Simulation summary

crystal	symmetry	method	formation enthalpy [eV per atom]
Ga4InN8Sc2Y	I-4m2, no. 119	MACE-MPA-0 (machine-learned potential)	-0.75
C5GeSi3Sn	C2221, no. 20	DFT (r2SCAN)	0.06
La2ScTiO6	I4/m	DFT (r2SCAN)	-3.63
HfIr3Rh3As4	Amm2	DFT-PBE	-0.37